DFT (r2SCAN) predicts that orthorhombic Zr3GeP [Cmcm] has a modulus of rigidity (G) of 55.2 GPa, an elastic modulus of 144 GPa, a ν of 0.31, a D_calc of 6.24 g/cc, a bulk modulus of elasticity of 122 GPa and a universal elastic anisotropy index of 1.2.
DFT (r2SCAN) gives tetragonal V5Cr3 [P4/mmm] a real part of the dielectric function at 633 nm of 6.9 and an imaginary part of the dielectric constant at a wavelength of 633 nm of 29.
r2SCAN shifted to the HSE06 gap gives Cs2PdH4F10 [P21/c] a refractive index extrapolated to infinite wavelength of 1.51, a high-frequency relative permittivity of 2.29, a n at 589 nm of 1.53, a birefringence in the long-wavelength limit of 0.044, a birefringence Δn at 589 nm of 0.046 and an Abbe no. of 42.
DFT (r2SCAN) gives trigonal SrCaZn2Ge2 [P-3m1] a distance between the nearest zinc and germanium atoms of 2.48 Å, a distance between the nearest calcium and zinc atoms of 3.19 Å and a distance between the nearest strontium and germanium atoms of 3.35 Å.
DFT (r2SCAN) gives hexagonal Hf3Nb2Ge3 [P63/mcm] a density of states at the Fermi level of 0.54 per eV per atom.
DFT (r2SCAN) gives tetragonal La2Ni4Ge3Sb [P4mm] a Vzz at the Sb nucleus of 18.2 ×10²¹ V/m², a Sb-site field-gradient asymmetry parameter of 0.00, a Sb quadrupolar coupling constant CQ (absolute value) of 239 MHz and a Sb NQR frequency ν_NQR (highest line) of 71.8 MHz.
DFT (r2SCAN) predicts that tetragonal YPt2Ag [I4/mmm] has a N(EF) including spin-orbit coupling of 0.30 per eV per atom.
DFT (r2SCAN) gives Sc2Mn17C3 [P1] a saturation magnetization of 0.12 T and an electron spin polarisation at εF of -6 %.